DFT results

| Compound | Space group | System | Theory | Result |
|---|---|---|---|---|
| Al2GaSb3 | No. 44 | Sn on the Sb site (Sn_Sb) (next to 2 Al and 2 Ga), 1 of 15 replaced | PET-MAD-S 1.6 (machine-learned potential) | ΔE_sub 1.03 eV |
| (100) In5Sb4Bi surface | No. 44 | d_slab = 4.7 Å | DFT-PBEsol | average nearest-neighbor distance 2.797 Å; height difference between the highest and lowest nuclei in the film 3.251 Å; smallest interatomic separation 2.784 Å |